- PuOsB4 in Cmmm, (010) surface, 9.4 Å film: r2SCAN (remark: not the ground state) density of states within about 0.2 eV of the Fermi level 0.414 states/eV per atom, spin polarisation near the Fermi level 43.06 %, largest spin moment on one atom 4.429 μB
- rhombohedral VTi<sub>3</sub>CN<sub>3</sub>(11-20) surface in R3m, No. 160, 4.4 Å film: HSEsol density of states within about 0.2 eV of the Fermi level 0.342 states/eV per atom